Simulation summary

According to DFT-r2SCAN, CsScTe2 (R-3m) (element: Sc) has an avg. screening shift (Sc 2p3/2) of 0.78 eV.